Calculated properties

PBEsol predicts that the Ba-Mn-Au compound BaMnAu2 (space group P4/mmm, tetragonal) has a DOS within ~0.2 eV of EF of 0.653 states/eV per atom, a Fermi velocity averaged over the Fermi surface of 4.710 10⁵ m/s, a spin polarization ratio near the Fermi energy of -42.05 % and a highest spin magnetic moment among all atomic sites of 4.004 μ_B.
PBEsol predicts that ordered Ta0.5Nb0.5 (space group Cmmm, orthorhombic) has a DOS within ~0.2 eV of EF of 1.371 states/eV per atom and a Fermi velocity averaged over the Fermi surface of 5.404 10⁵ m/s.
PBE predicts that a (100)-oriented surface of Fe-Co-Pd compound FeCoPd (space group I4mm, tetragonal) (5.6-Å-thick slab) has a DOS within ~0.2 eV of EF of 0.832 states/eV per atom, a spin polarization ratio near the Fermi energy of -57.41 % and a highest spin magnetic moment among all atomic sites of 2.981 μ_B.
PBEsol gives a (111)-oriented surface of Co (cobalt metal) (space group Fm-3m, cubic) (10.0-Å-thick slab) a DOS within ~0.2 eV of EF of 1.137 states/eV per atom, a spin polarization ratio near the Fermi energy of -73.43 % and a highest spin magnetic moment among all atomic sites of 1.694 μ_B.
PBEsol predicts that a (010)-oriented surface of TiVSi4 (titanium vanadium silicide) (space group Amm2, orthorhombic) (3.5-Å-thick slab) has a DOS within ~0.2 eV of EF of 1.216 states/eV per atom.
WC predicts that ordered TiGa0.5Al0.5(110) (space group Pmmm, orthorhombic) (9.3-Å-thick slab) has a DOS within ~0.2 eV of EF of 1.132 states/eV per atom.
PBE gives a (010)-oriented surface of Bi3Sb (bismuth antimonide) (space group Cm, monoclinic) (6.8-Å-thick slab) a DOS within ~0.2 eV of EF of 0.267 states/eV per atom.
PBE predicts that ordered Hf0.5Ti0.5Si (space group Pmc21, orthorhombic) has a DOS within ~0.2 eV of EF of 0.287 states/eV per atom.
vdW-DF predicts that D022 vanadium trialuminide(100) (space group I4/mmm, tetragonal) (9.4-Å-thick slab) has a DOS within ~0.2 eV of EF of 0.632 states/eV per atom.
PBE gives a (10-10)-oriented surface of Nb2C (niobium hemicarbide) (space group P-3m1, trigonal) (10.9-Å-thick slab) a DOS within ~0.2 eV of EF of 0.695 states/eV per atom.
optB86b-vdW predicts that a (100)-oriented surface of V3B2 (vanadium boride) (space group P4/mbm, tetragonal) (11.5-Å-thick slab) has a DOS within ~0.2 eV of EF of 0.638 states/eV per atom.
AM05 predicts that a (001) film of Pt-Cu-Al compound PtCu2Al2 (t_film ≈ 13 Å, surface ∥ parent {110}_tet, Ni replacing the outermost Cu) has a DOS within ~0.2 eV of EF of 0.312 states/eV per atom.